Computed values

Y2LaInO (space group P4/mmm) (on the lattice of Y2ScInO) was studied in r2SCAN (remark: doubtful), where its ρ_c (phonon-limited, 300 K) equals 40.37 micro-ohm cm.